At the PBEsol, fully quasi-harmonic level, intermetallic ScZr in #59 shows an average linear CTE at 300 K from full quasi-harmonic PBEsol calculations of 6.9 ×10⁻⁶ K⁻¹.